Computed values

Task: estimate the DFT (r2SCAN) result for N in place of Si at the interface of MoSi2(110) on Si(001) (1.12×10¹⁴ per cm²) (remark: another sort of site lies lower; an idealized interface; this method failed its lab check).
Answer: segregation energy (from the interior of Si) -1.87 eV, segregation energy (from the interior of MoSi2) -3.54 eV, partition energy (inside MoSi2 less inside Si) 1.68 eV and shift of the electron barrier (doped less clean) -0.01 eV

Q: What does hybrid DFT (HSE06) give for the hydrogen interstitial defect at the interface formed by GaAs on the (001) face of germanium (1.55×10¹⁴/cm²) (remark: another sort of site lies lower)?
A: The segregation energy (from the interior of Ge) is -0.13 eV, the segregation energy (from the interior of GaAs) is -0.45 eV and the partition energy (inside GaAs less inside Ge) is 0.33 eV.

Task: estimate the DFT (r2SCAN) result for Zn substituting for Ga at the As-terminated ErAs(001)/GaAs(001) interface (0.78×10¹⁴/cm²) (remark: an idealized interface; this method failed its lab check on Si and Ge).
Answer: segregation energy (from the interior of GaAs) 0.00 eV

Task: estimate the hybrid DFT (HSE06) result for interstitial H at the NiSi₂(001)/Si(001) interface (1.69×10¹⁴/cm²) (remark: another sort of site lies lower; an idealized interface; the same calculation in r2SCAN failed its lab check).
Answer: segregation energy (from the interior of Si) -1.49 eV, segregation energy (from the interior of NiSi2) -1.43 eV, partition energy (inside NiSi2 less inside Si) -0.06 eV and shift of the electron barrier (doped less clean) -0.08 eV

Q: What does DFT (r2SCAN) give for oxygen on an interstitial interface site of a WSi₂(110) film on Si(111) (0.49×10¹⁴/cm²) (remark: another sort of site lies lower; the contact is strongly strained; an idealized interface; this method failed its lab check)?
A: The segregation energy (from the interior of Si) is -0.76 eV and the segregation energy (from the interior of WSi2) is -5.29 eV.

Q: What does hybrid DFT (HSE06) give for Zn in place of Ga at the interface of Al(001) on GaAs(001), ending in As (1.56×10¹⁴ per cm²) (remark: the reference site may not be converged; an idealized interface; the same calculation in r2SCAN failed its lab check on Si and Ge)?
A: The segregation energy (from the interior of GaAs) is -0.54 eV.

Task: estimate the DFT (r2SCAN) result for Hf_Ge or Hf_Si at the SiO₂/Si₀.₇₅Ge₀.₂₅(001) interface (1.66×10¹⁴/cm²) (remark: a lone dopant may differ; an idealized interface; this method failed its lab check).
Answer: segregation energy (from the interior of Si0.75Ge0.25) -3.55 eV and potential step from the dopant (rise of SiO2's bands against Si0.75Ge0.25's) -0.03 eV

Task: estimate the DFT (r2SCAN) result for Se replacing Si at the interface between Si(111) and SiO₂, abrupt interface structure (0.49×10¹⁴/cm²) (remark: another sort of site lies lower; an idealized interface; this method failed its lab check).
Answer: segregation energy (from the interior of Si) -0.12 eV and potential step from the dopant (rise of SiO2's bands against Si's) -0.44 eV

Task: estimate the hybrid DFT (HSE06) result for Sb in place of Ge or Si at the interface of Ge on Si(110) (1.59×10¹⁴ per cm²).
Answer: segregation energy (from the interior of Si) 0.02 eV, segregation energy (from the interior of Ge) 0.02 eV and partition energy (inside Ge less inside Si) 0.00 eV

Task: estimate the DFT (r2SCAN) result for TiSi(101)/Si(001) interface with S substituted for Si (1.69×10¹⁴/cm²) (remark: a nearly equal site gives another shift; a lone dopant may differ; an idealized interface; this method failed its lab check).
Answer: segregation energy (from the interior of Si) -1.92 eV, segregation energy (from the interior of TiSi) -0.38 eV, partition energy (inside TiSi less inside Si) -1.54 eV and shift of the electron barrier (doped less clean) 0.00 eV

Task: estimate the hybrid DFT (HSE06) result for the In₀.₅Ga₀.₅As/InP(001) heterojunction with an interfacial H interstitial (1.43×10¹⁴/cm²).
Answer: segregation energy (from the interior of InP) 0.00 eV, segregation energy (from the interior of In0.5Ga0.5As) 0.04 eV and partition energy (inside In0.5Ga0.5As less inside InP) -0.03 eV

Q: What does DFT (r2SCAN) give for an interfacial Pb_Ge or Pb_Si defect in the Si₀.₅Ge₀.₅/Si(110) heterostructure (0.6×10¹⁴/cm²) (remark: the alloy is an ordered stand-in)?
A: The segregation energy (from the interior of Si) is -0.01 eV, the segregation energy (from the interior of Si0.5Ge0.5) is -0.02 eV and the shift of the band offsets (Si0.5Ge0.5 less Si) is 0.00 eV.

Q: What does hybrid DFT (HSE06) give for Cl interstitial at the B-type NiSi₂(111)/Si(111) interface (1.95×10¹⁴/cm²) (remark: another sort of site lies lower; an idealized interface; the same calculation in r2SCAN failed its lab check)?
A: The segregation energy (from the interior of Si) is -0.95 eV, the segregation energy (from the interior of NiSi2) is -3.49 eV, the partition energy (inside NiSi2 less inside Si) is 2.54 eV and the shift of the electron barrier (doped less clean) is -0.62 eV.

Q: What does DFT (r2SCAN) give for HfN(111)//GaN(0001) interface, S on N site (0.71×10¹⁴/cm²) (remark: the reference site may not be converged; an idealized interface; this method failed its lab check on Si and Ge)?
A: The segregation energy (from the interior of GaN) is -0.19 eV and the segregation energy (from the interior of HfN) is -1.34 eV.

Q: What does hybrid DFT (HSE06) give for interfacial bismuth impurity on silicon lattice sites, NiSi₂(001) on Si(001) (1.69×10¹⁴/cm²) (remark: an idealized interface; the same calculation in r2SCAN failed its lab check)?
A: The segregation energy (from the interior of Si) is -0.18 eV, the segregation energy (from the interior of NiSi2) is -1.45 eV and the partition energy (inside NiSi2 less inside Si) is 1.27 eV.

Task: estimate the DFT (r2SCAN) result for NiSi₂(001)/Si(001) interface with Ir substituted for Ni (0.84×10¹⁴/cm²) (remark: an idealized interface; this method failed its lab check).
Answer: segregation energy (from the interior of NiSi2) 0.17 eV and shift of the electron barrier (doped less clean) 0.00 eV

Task: estimate the hybrid DFT (HSE06) result for TiGe₂(010)/Ge(001) junction with Pt replacing Ti at the interface (1.24×10¹⁴/cm²) (remark: another sort of site lies lower; the contact is strongly strained; an idealized interface; the same calculation in r2SCAN failed its lab check).
Answer: segregation energy (from the interior of TiGe2) -1.75 eV

Q: What does DFT (r2SCAN) give for interfacial antimony impurity on silicon lattice sites, TiN(001) on Si(001) (0.67×10¹⁴/cm²) (remark: a nearly equal site gives another shift; the reference site may not be converged; an idealized interface; this method failed its lab check)?
A: The segregation energy (from the interior of Si) is -1.07 eV.

Task: estimate the hybrid DFT (HSE06) result for interfacial bismuth impurity on silicon lattice sites, epitaxial CoSi₂(111) on Si(111), type B (1.95×10¹⁴/cm²) (remark: the contact is strongly strained; an idealized interface; the same calculation in r2SCAN failed its lab check).
Answer: segregation energy (from the interior of Si) -0.97 eV, segregation energy (from the interior of CoSi2) -1.91 eV and partition energy (inside CoSi2 less inside Si) 0.93 eV

Task: estimate the DFT (r2SCAN) result for TiN(111)//GaN(101̄0) interface, O on N site (0.76×10¹⁴/cm²) (remark: the contact is strongly strained; the reference site may not be converged; an idealized interface; this method failed its lab check on Si and Ge).
Answer: segregation energy (from the interior of GaN) -2.30 eV and segregation energy (from the interior of TiN) -1.79 eV

Task: estimate the DFT (r2SCAN) result for interfacial carbon impurity on silicon lattice sites, CoSi₂(110) on Si(110) (0.8×10¹⁴/cm²) (remark: another sort of site lies lower; the contact is strongly strained; an idealized interface; this method failed its lab check).
Answer: segregation energy (from the interior of Si) -0.21 eV and segregation energy (from the interior of CoSi2) -2.00 eV

Task: estimate the DFT (r2SCAN) result for Sb_Ge or Sb_Si at the SiO₂/Si₀.₅Ge₀.₅(001) interface (0.81×10¹⁴/cm²) (remark: a nearly equal site gives another shift; an idealized interface; this method failed its lab check).
Answer: segregation energy (from the interior of Si0.5Ge0.5) 0.11 eV

Task: estimate the DFT (r2SCAN) result for SiO₂/Si(001):La_Si, interface site, rough model (0.84×10¹⁴/cm²) (remark: an idealized interface; this method failed its lab check).
Answer: segregation energy (from the interior of Si) -3.89 eV and potential step from the dopant (rise of SiO2's bands against Si's) -0.68 eV

Q: What does hybrid DFT (HSE06) give for carbon impurity on the Si site at the Si(001)/SiO₂ interface, structural model including a dimer (1.69×10¹⁴/cm²) (remark: an idealized interface; this method failed its lab check)?
A: The segregation energy (from the interior of Si) is -0.83 eV and the potential step from the dopant (rise of SiO2's bands against Si's) is 0.01 eV.

Task: estimate the hybrid DFT (HSE06) result for Zr substituting for Co at the sevenfold-coordinated CoSi₂(001)/Si(001) interface (1.69×10¹⁴/cm²) (remark: another sort of site lies lower; the contact is strongly strained; a lone dopant may differ; an idealized interface; the same calculation in r2SCAN failed its lab check).
Answer: segregation energy (from the interior of CoSi2) -3.16 eV

Q: What does DFT (r2SCAN) give for the Ge/Si(001) heterojunction with P on an interfacial Ge or Si site (1.69×10¹⁴/cm²)?
A: The segregation energy (from the interior of Si) is 0.04 eV, the segregation energy (from the interior of Ge) is -0.31 eV and the partition energy (inside Ge less inside Si) is 0.35 eV.

Q: What does DFT (r2SCAN) give for the fluorine interstitial defect at the interface formed by Si₀.₅Ge₀.₅ on the (001) face of silicon (0.84×10¹⁴/cm²) (remark: the alloy is an ordered stand-in)?
A: The segregation energy (from the interior of Si) is 0.00 eV and the segregation energy (from the interior of Si0.5Ge0.5) is 0.07 eV.

Q: What does hybrid DFT (HSE06) give for substitutional Al on the Si site at the 4H-SiC(0001)/SiO₂ interface (1.74×10¹⁴/cm²) (remark: an idealized interface; this method failed its lab check)?
A: The segregation energy (from the interior of 4H-SiC) is -0.49 eV.

Task: estimate the hybrid DFT (HSE06) result for interfacial phosphorus impurity on silicon lattice sites, TiN(001) on Si(001) (1.35×10¹⁴/cm²) (remark: the reference site may not be converged; an idealized interface; the same calculation in r2SCAN failed its lab check).
Answer: segregation energy (from the interior of Si) -1.54 eV

Task: estimate the DFT (r2SCAN) result for In in place of Si at the interface of NiSi2(111) on Si(111), type A (1.95×10¹⁴ per cm²) (remark: an idealized interface; this method failed its lab check).
Answer: segregation energy (from the interior of Si) -0.77 eV, segregation energy (from the interior of NiSi2) -0.07 eV, partition energy (inside NiSi2 less inside Si) -0.70 eV and shift of the electron barrier (doped less clean) 0.04 eV

Q: What does DFT (r2SCAN) give for F as an interstitial at the interface of SiO2 on Si(110), graded model (0.8×10¹⁴ per cm²) (remark: another sort of site lies lower; a nearly equal site gives another shift; an idealized interface; this method failed its lab check)?
A: The segregation energy (from the interior of Si) is -1.79 eV and the potential step from the dopant (rise of SiO2's bands against Si's) is 0.12 eV.

Q: What does hybrid DFT (HSE06) give for NiGe(001)/Ge(001) interface with Ti substituted for Ni (1.03×10¹⁴/cm²) (remark: the contact is strongly strained; an idealized interface; the same calculation in r2SCAN failed its lab check)?
A: The segregation energy (from the interior of NiGe) is -1.32 eV.